DFT results

| formula | space group | theory | result |
|---|---|---|---|
| tetragonal Hf4IrCu | P4/mmm | DFT-r2SCAN | interband ε2 (3 eV) 16; interband ε2 (5 eV) 11 |
| orthorhombic Co2PaO4 | Imma | r2SCAN+U | net magnetic moment 0.7 μB/atom |
| monoclinic C4H8MnN2O6 | C2/c | r2SCAN+U+rVV10 | field gradient Vzz (N) -5.03 ×10²¹ V/m²; field gradient's asymmetry (N) 0.54; quadrupole coupling size (N) 2.49 MHz; highest NQR line (N) 2.20 MHz; field gradient Vzz (Mn) 0.85 ×10²¹ V/m²; field gradient's asymmetry (Mn) 0.43 |
| C3H6N6O5 | P21/c | r2SCAN+rVV10 | nearest neighbours (H–N) 1.01 Å; nearest neighbours (O–N) 1.24 Å; nearest neighbours (C–N) 1.29 Å; nearest neighbours (C–O) 1.35 Å |